First-principles data

Pb3Zn2S2Te3 (space group Cm, monoclinic), v_Te (q = 0) (site 2 of 3), 30-atom cell, from the pure elements
functional: MACE-MPA-0 (machine-learned potential)
E_form: 0.9 eV

Hf2Zr2Co2In5 (space group P2/m, monoclinic), In_Hf (q = 0), 33-atom cell, from the pure elements
functional: SevenNet-l3i5 (machine-learned potential)
E_form: 1.1 eV

Sc2Zn2Sn (space group P4/mbm), neutral Sn vacancy, 30-atom cell, from the pure elements
functional: r²SCAN
E_form: 2.6 eV

Cd2HgZn3S6 (space group Pm), neutral Hg interstitial, 24-atom cell, from the pure elements
functional: GGA-PBEsol
E_form: 2.7 eV

MgTa2Pd9 (space group P4/mmm, tetragonal), v_Ta (q = 0), 24-atom cell, from the pure elements
functional: r2SCAN+D3(BJ)
E_form: 3.0 eV

Mn2Pd9Ag (space group P4/mmm, tetragonal), Mn_Ag (q = 0), 48-atom cell, from the pure elements
functional: BEEF-vdW
remark: doubtful: it includes the strain energy of another functional's geometry
E_form: -0.9 eV

Fe4Pt3Pd (space group P4/mmm, tetragonal), Pt_Fe (q = 0), 32-atom cell, from the pure elements
functional: r²SCAN
E_form: 0.1 eV

Ba2EuNbO6 (space group I4/m, tetragonal), v_O (q = 0) (6-fold site), 30-atom cell, from the pure elements
functional: SevenNet-0 (machine-learned potential)
E_form: 2.6 eV

Hf3TiSSe7 (space group P3m1, trigonal), Ti_Hf (q = 0) (site 2 of 3), 36-atom cell, from the pure elements
functional: HSE06+D3(BJ)
remark: doubtful: it includes the strain energy of another functional's geometry
E_form: 1.0 eV

Sr2Ir3PtGa4 (space group P-4m2, tetragonal), Pt_Ir (q = 0) (4-fold site), 30-atom cell, from the pure elements
functional: GGA-PBEsol
E_form: -0.7 eV

HfZrN2O (space group I4mm), neutral Zr vacancy, 25-atom cell, from the pure elements
functional: HSE
remark: doubtful: it includes the strain energy of another functional's geometry
E_form: 15.1 eV

La3InO3 (space group C2/m, monoclinic), v_O (q = 0) (site 3 of 3), 28-atom cell, from the pure elements
functional: GGA-PBEsol
remark: doubtful: it relaxed to a cell whose proportions differ from the given one's by over 8%
E_form: 6.2 eV

Ta3InB2 (space group P63/mmc, hexagonal), v_Ta (q = 0) (6-fold site), 36-atom cell, from the pure elements
functional: MS-B86bl
remark: doubtful: it includes the strain energy of another functional's geometry
E_form: 7.7 eV

La2SeF2Cl2 (space group R-3m, rhombohedral), Se_i (q = 0), 28-atom cell, from the pure elements
functional: HSE06+D3(BJ)
remark: doubtful: it includes the strain energy of another functional's geometry
E_form: 1.8 eV

InBi4Te7 (space group P-3m1, trigonal), Te_Bi (q = 0) (site 1 of 2), 36-atom cell, from the pure elements
functional: HSE06+D3(BJ)
remark: doubtful: it includes the strain energy of another functional's geometry
E_form: 1.0 eV

Ti3W (space group Cmcm), neutral Ti vacancy (14-fold site), 32-atom cell, W-rich
functional: GGA-PBEsol
E_form: 2.0 eV